Q: What does PET-OMAD-S (machine-learned potential) give for Ag2Si2Sr (I4/mmm) (-1% biaxial strain in the (001) plane)?
A: The strain-induced change in total energy is 1.311 meV atom⁻¹ and the mean biaxial stress (tension positive) is -1.092 GPa.

Q: What does LDA give for Cd2STe2Zn (Imm2) (-1% biaxial strain in the (001) plane)?
A: The strain-induced change in total energy is 1.065 meV atom⁻¹ and the mean biaxial stress (tension positive) is -0.573 GPa.

Task: estimate the PBEsol result for As5In6P (P3m1) (+2.4% biaxial strain in the (0001) plane).
Answer: strain-induced change in total energy 10.70 meV atom⁻¹ and mean biaxial stress (tension positive) 2.557 GPa

Q: What does PBE+D3(BJ) give for 1T-HfSe2 (P-3m1) (+1.6% biaxial strain in the (0001) plane)?
A: The strain-induced change in total energy is 5.176 meV atom⁻¹ and the mean biaxial stress (tension positive) is 2.134 GPa.